Computed values

DFT (PBEsol) predicts that Ti8Al4CN3 (space group P-3m1) has a mean density of states in a window of roughly ±0.4 eV centred on EF of 0.432 states/eV per atom. GAM predicts that a neutral Mg monovacancy (site 3 of 3) in Mg5In (space group Cmmm) (supercell size: 36 atoms) has a mean density of states in a window of roughly ±0.4 eV centred on EF of 0.456 states/eV per atom. optB86b-vdW gives Cd substituting for In (site 2 of 2) in Mg12PtIn3 (space group P4/mmm) (1 in 6) a mean density of states in a window of roughly ±0.4 eV centred on EF of 0.419 states/eV per atom. hybrid DFT (HSE06) gives Zr2PdGe2 (space group C2/m) a mean density of states in a window of roughly ±0.4 eV centred on EF of 0.373 states/eV per atom. optB88-vdW predicts that neutral H in an interstitial position in SrAg4In8 (space group C2/m) (supercell size: 26 atoms) has a mean density of states in a window of roughly ±0.4 eV centred on EF of 0.323 states/eV per atom. DFT (r2SCAN) predicts that the neutral Sn self-interstitial in MgFeSn2O6 (space group R3) (supercell size: 40 atoms) has a mean density of states in a window of roughly ±0.4 eV centred on EF of 0.104 states/eV per atom, a DOS spin polarization near EF of -95.66 %, a cell spin magnetic moment of 16 μB and a largest local spin magnetic moment μ_spin of 3.506 μB. DFT (r2SCAN) gives Zr on the La site in LaPtBN (space group P4/nmm) (1 out of 8) a mean density of states in a window of roughly ±0.4 eV centred on EF of 0.289 states/eV per atom. DFT (r2SCAN) predicts that P on the N site (site 4 of 4) in TaNb2N3 (space group P-3m1) (1 out of 24) has a mean density of states in a window of roughly ±0.4 eV centred on EF of 0.201 states/eV per atom. vdW-DF2 gives Zr6IrTe2 (space group P31m) a mean density of states in a window of roughly ±0.4 eV centred on EF of 0.746 states/eV per atom. DFT (LDA) gives Li2CuRhO4 (space group P2/m) a mean density of states in a window of roughly ±0.4 eV centred on EF of 0.551 states/eV per atom, a DOS spin polarization near EF of -12.34 % and a largest local spin magnetic moment μ_spin of 0.309 μB. rev-vdW-DF2 gives a neutral Rh monovacancy (6-fold site) in Ba3Rh7B2 (space group C2/m) (supercell size: 36 atoms) a mean density of states in a window of roughly ±0.4 eV centred on EF of 0.941 states/eV per atom. hybrid DFT (HSE06) predicts that a neutral B interstitial in SrPtAl2 (space group R-3m) (32-atom cell) has a mean density of states in a window of roughly ±0.4 eV centred on EF of 0.345 states/eV per atom. DFT (r2SCAN) predicts that a neutral Sn monovacancy in La3IrNi2Sn3 (space group P31m) (supercell size: 27 atoms) has a mean density of states in a window of roughly ±0.4 eV centred on EF of 0.538 states/eV per atom. DFT (r2SCAN) gives BaCaSnSb2 (space group C2) a mean density of states in a window of roughly ±0.4 eV centred on EF of 0.371 states/eV per atom. DFT (PBEsol) gives Sb on the As site (next to 1 As and 3 Pd) in IrPd3As8 (space group R-3) (1 out of 16) a mean density of states in a window of roughly ±0.4 eV centred on EF of 0.321 states/eV per atom. SG4 predicts that Ca3Cu4Ga4 (space group I-42m) has a mean density of states in a window of roughly ±0.4 eV centred on EF of 0.464 states/eV per atom.